Computed values

With PET-OMat-S+D3(BJ) (machine-learned potential), we obtain for tetragonal ordered GaAs0.8Sb0.2 in No. 82 an elastic constant C44 of 49.02 GPa, a Hill-averaged Poisson ratio of 0.247, a Vickers hardness (empirical model) of 5.713 GPa, an aggregate compressional wave velocity VP of 4.599 km/s, a transverse wave speed cT in a polycrystalline solid of 2.667 km/s and an elastic Debye temperature θD of 305.3 K.
With PET-OMat-S (machine-learned potential), we obtain for tetragonal Mg4Ag5Bi in No. 123 an elastic constant C44 of 31.46 GPa, a Hill-averaged Poisson ratio of 0.370, an aggregate compressional wave velocity VP of 3.394 km/s, a transverse wave speed cT in a polycrystalline solid of 1.541 km/s and an elastic Debye temperature θD of 191.0 K.
With MEAM (force field), we obtain for tetragonal Mn2CoNi in No. 119 an elastic constant C44 of 75.08 GPa, a Hill-averaged Poisson ratio of 0.343, an aggregate compressional wave velocity VP of 5.442 km/s, a transverse wave speed cT in a polycrystalline solid of 2.662 km/s and an elastic Debye temperature θD of 393.4 K.
Calculations on tetragonal TaTi2Mo5 in No. 131 with EAM (force field) yield an elastic constant C44 of 104.0 GPa, a highest Gamma-point phonon wavenumber of the calculated cell of 298.3 cm^-1, a Hill-averaged Poisson ratio of 0.303, an aggregate compressional wave velocity VP of 5.887 km/s, a transverse wave speed cT in a polycrystalline solid of 3.129 km/s and an elastic Debye temperature θD of 411.1 K.
With MACE-MPA-0 (machine-learned potential), we obtain for hexagonal ZnWN2 in No. 186 an elastic constant C44 of 38.78 GPa and a Hill-averaged Poisson ratio of 0.348.
Calculations on hexagonal Hf3Ir2CuAl3 in No. 189 with PET-OMat-S (machine-learned potential) yield an elastic constant C44 of 111.5 GPa, a Hill-averaged Poisson ratio of 0.290, an aggregate compressional wave velocity VP of 4.619 km/s, a transverse wave speed cT in a polycrystalline solid of 2.511 km/s and an elastic Debye temperature θD of 325.0 K.
Calculations on MgAg2Cu in Fm-3m with DFT (PBEsol) yield an elastic constant C44 of 64.05 GPa and a Hill-averaged Poisson ratio of 0.400.
Calculations on Cd2HgZn2Se5 in R3m with Stillinger-Weber (force field) yield an elastic constant C44 of 22.26 GPa, a Hill-averaged Poisson ratio of 0.299, an aggregate compressional wave velocity VP of 3.923 km/s, a transverse wave speed cT in a polycrystalline solid of 2.101 km/s and an elastic Debye temperature θD of 236.9 K.
Calculations on tetragonal MgZr2Pt in No. 99 with PET-OMAD-S (machine-learned potential) yield an elastic constant C44 of 70.07 GPa, a Hill-averaged Poisson ratio of 0.292, an aggregate compressional wave velocity VP of 4.203 km/s, a transverse wave speed cT in a polycrystalline solid of 2.277 km/s and an elastic Debye temperature θD of 281.3 K.
With DFT (r2SCAN), we obtain for rhombohedral Zn3Tl2Se6 in No. 146 an elastic constant C44 of 15.52 GPa, a highest Gamma-point phonon wavenumber of the calculated cell of 231.2 cm^-1, a Hill-averaged Poisson ratio of 0.291, an aggregate compressional wave velocity VP of 3.329 km/s, a transverse wave speed cT in a polycrystalline solid of 1.808 km/s and an elastic Debye temperature θD of 202.4 K.
With MACE-MPA-0 (machine-learned potential), we obtain for tetragonal Ru4FeAl5 in No. 123 an elastic constant C44 of 111.8 GPa, a Hill-averaged Poisson ratio of 0.217, an aggregate compressional wave velocity VP of 6.374 km/s, a transverse wave speed cT in a polycrystalline solid of 3.834 km/s and an elastic Debye temperature θD of 532.1 K.
With PET-OMat-S (machine-learned potential), we obtain for trigonal RhCo in No. 164 an elastic constant C44 of 97.44 GPa, a Hill-averaged Poisson ratio of 0.272, an aggregate compressional wave velocity VP of 5.907 km/s, a transverse wave speed cT in a polycrystalline solid of 3.306 km/s and an elastic Debye temperature θD of 469.6 K.
With MACE-MPA-0 (machine-learned potential), we obtain for tetragonal ordered HgS0.5Se0.5 in No. 122 an elastic constant C44 of 21.62 GPa, a Hill-averaged Poisson ratio of 0.361, an aggregate compressional wave velocity VP of 2.891 km/s, a transverse wave speed cT in a polycrystalline solid of 1.350 km/s and an elastic Debye temperature θD of 147.2 K.
With PET-MAD-S 1.6 (machine-learned potential), we obtain for tetragonal MoPt2Ag in No. 123 an elastic constant C44 of 86.59 GPa, a Hill-averaged Poisson ratio of 0.289, an aggregate compressional wave velocity VP of 4.109 km/s, a transverse wave speed cT in a polycrystalline solid of 2.239 km/s and an elastic Debye temperature θD of 297.1 K.
With DFT (r2SCAN), we obtain for hexagonal Zr3Mn3Ge2Si in No. 189 (remark: doubtful) an elastic constant C44 of 106.4 GPa, a Hill-averaged Poisson ratio of 0.222, an aggregate compressional wave velocity VP of 5.907 km/s, a transverse wave speed cT in a polycrystalline solid of 3.530 km/s and an elastic Debye temperature θD of 454.5 K.
Calculations on rhombohedral Ga4AlAs3Sb2 in No. 160 with PET-OMat-S (machine-learned potential) yield an elastic constant C44 of 29.44 GPa, a Hill-averaged Poisson ratio of 0.244, a Vickers hardness (empirical model) of 4.834 GPa, an aggregate compressional wave velocity VP of 4.399 km/s, a transverse wave speed cT in a polycrystalline solid of 2.561 km/s and an elastic Debye temperature θD of 284.3 K.